atomic H adsorbed on Al-terminated θ-CuAl2(001) precovered with 5.5 Cl per nm², simulation cell of 1.46 nm² in the surface plane
functional: rev-vdW-DF2
smallest bond length between H of the adsorbate and Al of the surface: 1.67 angstrom

atomic H adsorbed on Al-terminated RuAl(100) precovered with 7.4 Al per nm², simulation cell of 1.07 nm² in the surface plane
functional: rev-vdW-DF2
smallest bond length between H of the adsorbate and Al of the surface: 1.82 angstrom